chlorine-passivated (2×1) reconstruction of the silicon (001) surface, outside the reaction site, reaction Cl* + H* → HCl(g) (recombinative desorption) at the two atoms of one dimer (Si-Cl and Si-H), periodic surface cell, 2.36 nm²; r2SCAN+rVV10 (remark: the saddle may be that of another motion); ZPVE correction to the activation barrier -0.04 eV
SiO2(101) (α-cristobalite) with 4.9 F nm⁻², ligand transfer F* + Si(CH3)3(NMe2) → NMe2* + SiF(CH3)3, which hands NMe2 to a top Si atom (originally bonded to 3 O and 1 F), 1.63 nm^2 surface supercell; r2SCAN+rVV10; ΔE_ZPE for the barrier measured from the adsorbed state -0.03 eV; ZPE correction to the transition-state energy (vs. separated reactants) -0.03 eV; ZPE correction to the adsorption energy before reaction 0 eV; zero-point vibrational energy correction to the overall reaction energy, separated reactants to separated products 0.00 eV